First-principles data

[GGA-PBEsol] GaPd2Sc [Fm-3m], (110)-oriented surface, thickness t = 15.6 Å: calculated band gap Eg = 0.00 eV
[r2SCAN meta-GGA] Na3Cu3P2S8 [P1]: calculated band gap Eg = 2.18 eV
[DFT-LDA] Zr4CoPt [P4/mcc]: calculated band gap Eg = 0.00 eV
[HSE06 hybrid DFT] In6AuPd5 [P2/m], (001)-oriented surface, thickness t = 7.0 Å: calculated band gap Eg = 0.00 eV
[r2SCAN meta-GGA] PtIrBaS6 [P312]: calculated band gap Eg = 0.00 eV
[HSE06 hybrid DFT] ZnHf3O [Cmcm], (110)-oriented surface, thickness t = 9.6 Å: calculated band gap Eg = 0.00 eV
[HSE06 hybrid DFT] SnHgK2Te4 [I-42m]: calculated band gap Eg = 1.27 eV
[HSE06 hybrid DFT] Hg4BeTe5 [Cm], (010)-oriented surface, thickness t = 4.5 Å: calculated band gap Eg = 2.19 eV
[r²SCAN+rVV10] HfNb3CN2 [Imm2], (010) surface, 11.1 Å film: calculated band gap Eg = 0.00 eV
[r²SCAN+SOC] CuPdIrTi [F-43m], (110)-oriented surface, thickness t = 4.3 Å: calculated band gap Eg = 0.00 eV
[HSE06 hybrid DFT] Pd3Ca2Sb [P6_3/mmc], (10-10)-oriented surface, thickness t = 14.5 Å: calculated band gap Eg = 0.00 eV
[HSE06 hybrid DFT] ScPt, (110) film, about 14 Å thick: calculated band gap Eg = 0.00 eV
[HSE06+D3(BJ)] W2S3Te [C2/m], 2D form, 4-layer stack: calculated band gap Eg = 1.22 eV
[r2SCAN meta-GGA] Al3Ga2BSb4As2 [Cm]: calculated band gap Eg = 0.39 eV
[SOGGA11-X] Ta3KRb2O9 [P3m1]: calculated band gap Eg = 5.67 eV
[HSE06@PBE] Mg2GeSi2O8 [C2/m]: calculated band gap Eg = 5.32 eV